DFT results

When the Cu8 Ni1(411) surface (I4/mmm, No. 139) (non-spin-polarized) is calculated with DFT-r2SCAN, the work function Φ is 4.63 eV.
When tetragonal SrMoO4 is calculated with vdW-DF-cx, the formation energy is -2.66 eV/atom. Measurements on SrMoO4 (I41/a) find a formation enthalpy of -1544 kJ/mol, or -2.667 eV/atom.
We ran DFT-r2SCAN on Zn2Sn2AsP3 (C2) and found that its lowest energy change on exchanging the positions of two dissimilar atoms is 0.74 eV.
We ran the study of a defect (r2SCAN+rVV10, against HSE06's band edges) on S in an interstitial position in Ag3 Ga2 In1 Se6 (I-4, No. 82) and found that its defect formation energy at mid-gap under the most favorable growth conditions is 1.38 eV and its interstitial formation energy at mid-gap (elemental reference) is 1.17 eV.
We ran DFT-r2SCAN on Ta2AlC MAX phase and found that its surface energy of the most stable facet and termination is 1.99 J/m^2 and its work function ϕ of the energetically favoured termination of the easiest-to-form crystal face is 4.26 eV.
When Al1 Ga4 Mn1 (I4/mcm, No. 140) is calculated with DFT-r2SCAN, the atomic volume is 16.6 A^3/atom.
When the (30-31) surface of TmNi3Ga2 (P6/mmm) is calculated with DFT-r2SCAN (remark: on (30−31), next to Ni and Tm), the r2SCAN final-state (FS) energy of H2S split into neighbouring adsorbates is -2.44 eV.
We ran DFT-HSE06 on Sn3TeS2 (P-3m1) and found that its calculated E_gap is 0.00 eV.